Computed values

We ran DFT (r2SCAN) on an O atom (bonded to 1 In, 1 Ga and 1 Zn; 3.85 Å from the defect) at interstitial H (charge -1; as a hydroxyl; nearest metals Zn at 2.3 Å, In at 2.4 Å, Zn at 2.4 Å, Zn at 2.5 Å and Zn at 2.8 Å) in non-crystalline InGaZnO₄ (remark: such values missed their lab check; a learned potential made the glass; it may ionize in a larger cell; metals trap two of the electrons, and in HSE06 such forms are almost never as stable as charge +1; includes a lasting rearrangement of the glass) and found that its ¹⁷O quadrupolar coupling constant C_Q is 4.90 MHz and its quadrupole asymmetry parameter η is 0.49.